{"formula": "TaNb2VN4 (tantalum niobium vanadium nitride)", "sg": "P3m1", "case": "(11-20) surface plane, 5.8 Å thick layer", "xc": "MACE-MPA-0 (machine-learned potential)", "surface energy σ [J/m^2]": 2.14}
{"formula": "Hg5Se2Te3", "sg": "I-4m2", "case": "(100) surface, 4.5 Å film", "xc": "PBEsol", "surface energy σ [J/m^2]": 0.15}
{"formula": "BaAu2Si (barium gold silicide)", "sg": "I41/amd", "case": "(110) surface plane, 3.8 Å thick layer", "xc": "LAK", "remark": "doubtful: it includes the strain energy of another functional's geometry", "surface energy σ [J/m^2]": 0.49}
{"formula": "L12 AuCu3", "sg": "Pm-3m", "case": "(311) surface, 5.6 Å film", "xc": "PET-OMAD-S (machine-learned potential)", "surface energy σ [J/m^2]": 1.70}
{"formula": "intermetallic Mg4Co", "sg": "C2/c", "case": "(001) surface plane, 3.9 Å thick layer", "xc": "EAM (force field)", "surface energy σ [J/m^2]": 0.57}
{"formula": "MgNb2S4 (magnesium niobium sulfide)", "sg": "Pnnm", "case": "(100) surface plane, 11.5 Å thick layer", "xc": "r2SCAN", "surface energy σ [J/m^2]": 1.59}
{"formula": "ClHK2O", "sg": "P21/m", "case": "(010) surface plane, 8.3 Å thick layer", "xc": "HSE06", "surface energy σ [J/m^2]": 0.26}
{"formula": "intermetallic RuIrCuAl", "sg": "P4mm", "case": "(110) surface plane, 4.0 Å thick layer", "xc": "LDA", "remark": "doubtful: it includes the strain energy of another functional's geometry", "surface energy σ [J/m^2]": 2.69}
{"formula": "Al2NP", "sg": "Cm", "case": "(010) surface plane, 10.4 Å thick layer", "xc": "r2SCAN", "surface energy σ [J/m^2]": 1.07}
{"formula": "BaCoO2 (barium cobalt oxide)", "sg": "P3121", "case": "(10-10) surface plane, 6.6 Å thick layer", "xc": "r2SCAN", "surface energy σ [J/m^2]": 0.73}
{"formula": "Nb2C (niobium carbide)", "sg": "Pnma", "case": "(010) surface plane, 9.2 Å thick layer", "xc": "HSE06", "remark": "doubtful: it includes the strain energy of another functional's geometry", "surface energy σ [J/m^2]": 3.37}
{"formula": "C2N2Nb3Zr", "sg": "P4/mmm", "case": "(110) surface plane, 6.7 Å thick layer", "xc": "r2SCAN", "surface energy σ [J/m^2]": 1.48}